Computed values

compound & symmetry & case & functional & remark & result \\
\hline
Ni₃Mo₂O₁₁Te(110) & C2/m & top layer O, then Ni, O (out of MoO₂), MoO (out of MoO₂), O and O, from the bulk band edges & HSE06 & - & ionization potential 7.3 eV \\
Ga₉Mn₂Sc₃ & Immm & gallium–manganese anti-site defect pair, charge: 0 & r²SCAN & - & close anti-site pair energy 0.98 eV \\
Mn & P4₁32 & neutral lattice vacancy, Mn-rich growth conditions, 8c site at fractional coordinates (0.06, 0.06, 0.06) & r²SCAN & - & unrelaxed defect formation energy 2.05 eV; change in total magnetic moment 3.4 μ_B \\
Hf₃Y₄O₁₂ & P1̄ & H in an interstitial position & HSE06 & - & transition level ε(1+/1-) measured from the VBM 3.59 eV; transition level ε(1+/1-) measured down from the CBM 2.52 eV \\
InAsF₆ & R3̄ & vacant F site, optimal growth conditions for forming the defect & r2SCAN with HSE06 band edges & further charges may be stable & defect formation energy at mid-gap -0.09 eV \\
CdHgSe₂(010) & Cm & top layer CdHgSe2, then CdHgSe2, from the bulk band edges & r2SCAN+rVV10 & - & ionization potential 5.7 eV \\
Al5As3S3 & Pmm2 & As on S's site, site 2h at 0.5 0.34 0.27 & r2SCAN with HSE06 band edges & - & ZPL (e⁻ capture at q = 0) 1.45 eV; E_rel (e⁻ capture at q = 0) 0.52 eV; average phonon energy for electron capture in charge state 0 30 meV; lower-bound estimate of the Huang–Rhys parameter S for electron trapping in charge state 0 17.3; classical nonradiative multiphonon (NMP) barrier for electron capture in charge state 0 0.41 eV; PL peak position for radiative electron capture by the 0 charge state 0.93 eV \\
monoclinic MgBa₂Si₂O₇ & - & Li substituting for Mg & r2SCAN with HSE06 band edges & further charges may be stable & unpaired electron count at charge 0 1; unpaired electron count at charge -1 0.00 \\
Hf₂N₂S & Immm & Dy substituting for Hf, optimal growth conditions for forming the defect & r2SCAN with HSE06 band edges & - & formation energy at the VBM for charge state 0 2.32 eV; formation energy at the VBM for charge state -1 2.34 eV \\
ZnSe₂O₅(110) & C2/c & top layer Se, then O & r²SCAN & - & scalar surface stress ½ Tr f (positive if tensile) 1.0 N/m \\
β-Ga₂O₃ & - & Asᵢ diffusion, +3 charge state & RPA+ on r2SCAN's orbitals & this method missed its lab check & ΔEm ([0 1 0] direction) 0.76 eV \\
4H-AlN & - & Mg substituting for Al, Wyckoff 2a (0, 0, 0), at the chemical potential limit that most favors the defect & r2SCAN with HSE06 band edges & further charges may be stable & formation energy at the VBM for charge state 0 2.26 eV; formation energy at the VBM for charge state -1 3.43 eV \\
CoBr2 & P-3m1 & (10-11) surface, ending in Br over Co & r2SCAN+U+rVV10 & - & occupied surface-state energy relative to the VBM 0.31 eV; scalar surface stress ½ Tr f (positive if tensile) 0.5 N/m \\
ScAsS₃ & Pnma & S interstitial & HSE06 & - & transition level ε(2+/0) measured from the VBM 0.77 eV; transition level ε(2+/0) measured down from the CBM 0.82 eV \\
Sr₃O₅C & I4/mcm & La substituting for Sr, 8h site at (0.18, 0.68, 0) & r2SCAN with HSE06 band edges & further charges may be stable & unpaired electron count at charge +1 0.00; unpaired electron count at charge 0 1 \\
Bi3TaO7 & P-1 & interstitial H & DD-RSH-CAM & further charges may be stable & transition level ε(1+/1-) measured from the VBM 3.27 eV; transition level ε(1+/1-) measured down from the CBM 1.04 eV \\